First-principles data

Within GGA-PBEsol, Fe3Pd2Ni [Imma] (+0.8% biaxial strain in the (001) plane) is found to have a density of states N(E) averaged over approximately EF ± 0.4 eV of 0.731 states/eV per atom, a spin polarization ratio near the Fermi energy of -51.02 %, a largest local magnetic moment (spin contribution) of 2.896 μB, an elastic strain energy of 1.110 meV/atom and a half-trace of the in-plane stress tensor (compression negative) of 1.765 GPa.